First-principles data

crystal  space group  functional  remark  net magnetic moment μ [Bohr magnetons per atom]
O7P2V  P2_1, #4  r2SCAN+U  the magnetic order is undecided  0.1